| Compound | Space group | Theory | E_vac − EF [eV] |
|---|---|---|---|
| (11-21) hexagonal SrPtSb surface | P-6m2, no. 187 | r2SCAN | 3.68 |